Simulation summary

monoclinic Mg<sub>2</sub>CdO<sub>3</sub> [Cc] by r2SCAN -> averaged Mg self-IFC 210 N/m, averaged Cd self-IFC 158 N/m, averaged O self-IFC 193 N/m
tetragonal SrIr<sub>2</sub>Ge<sub>2</sub> [I4/mmm] by r2SCAN -> averaged Sr self-IFC 83 N/m, averaged Ir self-IFC 218 N/m, averaged Ge self-IFC 192 N/m
half-Heusler NbRuSb by r2SCAN -> averaged Nb self-IFC 208 N/m, averaged Ru self-IFC 249 N/m, averaged Sb self-IFC 206 N/m
orthorhombic Sr<sub>2</sub>Fe<sub>3</sub>O<sub>3</sub>Se<sub>2</sub> [Pbam] by r2SCAN -> averaged Sr self-IFC 96 N/m, averaged Fe self-IFC 118 N/m, averaged O self-IFC 128 N/m, averaged Se self-IFC 102 N/m
HfP2S6 [Fdd2] by r2SCAN+rVV10 -> averaged Hf self-IFC 212 N/m, averaged P self-IFC 385 N/m, averaged S self-IFC 164 N/m
monoclinic cobalt(II) sulfide (CoS) [C2/m] by r2SCAN+rVV10 -> averaged Co self-IFC 176 N/m, averaged S self-IFC 155 N/m
rhombohedral Zn<sub>5</sub>TeSe<sub>4</sub> [R3m] by r2SCAN -> averaged Zn self-IFC 96 N/m, averaged Te self-IFC 148 N/m, averaged Se self-IFC 130 N/m
cubic Sc<sub>6</sub>Ru<sub>7</sub>Al<sub>16</sub> [Fm-3m] by r2SCAN -> averaged Sc self-IFC 103 N/m, averaged Ru self-IFC 177 N/m, averaged Al self-IFC 139 N/m
cubic CoNi<sub>3</sub>Si<sub>8</sub> [Pm-3m] by r2SCAN -> averaged Co self-IFC 280 N/m, averaged Ni self-IFC 227 N/m, averaged Si self-IFC 186 N/m
monoclinic MgSn(AsO<sub>4</sub>)<sub>2</sub> [C2/m] by r2SCAN -> averaged Mg self-IFC 146 N/m, averaged Sn self-IFC 413 N/m, averaged As self-IFC 793 N/m, averaged O self-IFC 283 N/m
monoclinic lanthanum cobalt manganite (La<sub>2</sub>CoMnO<sub>6</sub>) [P2<sub>1</sub>/c] by r2SCAN+U -> averaged La self-IFC 170 N/m, averaged Co self-IFC 210 N/m, averaged Mn self-IFC 447 N/m, averaged O self-IFC 164 N/m
ε-Ag2V4O11 [C2/m] by r2SCAN -> averaged Ag self-IFC 55 N/m, averaged V self-IFC 553 N/m, averaged O self-IFC 235 N/m
cubic TiMnNiAl [F-43m] by r2SCAN -> averaged Ti self-IFC 197 N/m, averaged Mn self-IFC 206 N/m, averaged Ni self-IFC 167 N/m, averaged Al self-IFC 170 N/m
hexagonal Cs<sub>6</sub>CaS<sub>4</sub> [P6<sub>3</sub>mc] by r2SCAN+rVV10 -> averaged Cs self-IFC 29 N/m, averaged Ca self-IFC 104 N/m, averaged S self-IFC 53 N/m
Be3N2 [Ia-3] by r2SCAN -> averaged Be self-IFC 236 N/m, averaged N self-IFC 358 N/m
rhombohedral SrTc<sub>2</sub>O<sub>8</sub> [R-3] by r2SCAN -> averaged Sr self-IFC 86 N/m, averaged Tc self-IFC 1136 N/m, averaged O self-IFC 281 N/m
orthorhombic copper tetracyanonickelate (CuNi(CN)<sub>4</sub>) [Cmcm] by r2SCAN+rVV10 -> averaged Cu self-IFC 220 N/m, averaged Ni self-IFC 392 N/m, averaged C self-IFC 739 N/m, averaged N self-IFC 697 N/m
hexagonal Zr<sub>2</sub>V<sub>3</sub>Ru [P6<sub>3</sub>/mmc] by r2SCAN -> averaged Zr self-IFC 161 N/m, averaged V self-IFC 137 N/m, averaged Ru self-IFC 183 N/m
Ti2Ni-type Mg<sub>2</sub>Pd by r2SCAN -> averaged Mg self-IFC 74 N/m, averaged Pd self-IFC 78 N/m
orthorhombic RbCuHfSe<sub>2</sub>S [Cmcm] by r2SCAN -> averaged Rb self-IFC 31 N/m, averaged Cu self-IFC 73 N/m, averaged Hf self-IFC 131 N/m, averaged Se self-IFC 116 N/m, averaged S self-IFC 126 N/m
Rb6OTe2 [P-3m1] by r2SCAN+rVV10 -> averaged Rb self-IFC 31 N/m, averaged O self-IFC 61 N/m, averaged Te self-IFC 36 N/m
tetragonal LiUO<sub>2</sub>(AsO<sub>4</sub>)·4H<sub>2</sub>O [P4/n] by r2SCAN+rVV10 -> averaged Li self-IFC 80 N/m, averaged U self-IFC 772 N/m, averaged H self-IFC 264 N/m, averaged As self-IFC 792 N/m, averaged O self-IFC 375 N/m
monoclinic BaSrRhO<sub>3</sub> [C2/m] by r2SCAN -> averaged Ba self-IFC 103 N/m, averaged Sr self-IFC 110 N/m, averaged Rh self-IFC 289 N/m, averaged O self-IFC 132 N/m
cubic BaCaAuBi [F-43m] by r2SCAN+rVV10 -> averaged Ba self-IFC 71 N/m, averaged Ca self-IFC 36 N/m, averaged Au self-IFC 12 N/m, averaged Bi self-IFC 70 N/m
monoclinic lithium azide (LiN<sub>3</sub>) [C2/m] by r2SCAN -> averaged Li self-IFC 36 N/m, averaged N self-IFC 711 N/m
monoclinic Hg<sub>2</sub>CdTe<sub>3</sub> [Cc] by r2SCAN+rVV10 -> averaged Hg self-IFC 61 N/m, averaged Cd self-IFC 75 N/m, averaged Te self-IFC 103 N/m
monoclinic Ag<sub>2</sub>PdCr<sub>2</sub>S<sub>6</sub> [C2/m] by r2SCAN -> averaged Ag self-IFC 77 N/m, averaged Pd self-IFC 296 N/m, averaged Cr self-IFC 190 N/m, averaged S self-IFC 156 N/m
BaNi2V2O8 [R-3] by r2SCAN+U -> averaged Ba self-IFC 63 N/m, averaged Ni self-IFC 195 N/m, averaged V self-IFC 779 N/m, averaged O self-IFC 237 N/m
orthorhombic LaCuHf<sub>2</sub>N<sub>4</sub> [Cmcm] by r2SCAN -> averaged La self-IFC 189 N/m, averaged Cu self-IFC 171 N/m, averaged Hf self-IFC 245 N/m, averaged N self-IFC 197 N/m
cubic LaMn<sub>3</sub>Ga<sub>4</sub>O<sub>12</sub> [Im-3] by r2SCAN+U -> averaged La self-IFC 207 N/m, averaged Mn self-IFC 307 N/m, averaged Ga self-IFC 266 N/m, averaged O self-IFC 218 N/m
orthorhombic SrCu<sub>3</sub>O<sub>4</sub> [Cmmm] by r2SCAN -> averaged Sr self-IFC 103 N/m, averaged Cu self-IFC 242 N/m, averaged O self-IFC 168 N/m
wesselsite (strontium copper tetrasilicate) by r2SCAN -> averaged Sr self-IFC 110 N/m, averaged Cu self-IFC 250 N/m, averaged Si self-IFC 769 N/m, averaged O self-IFC 366 N/m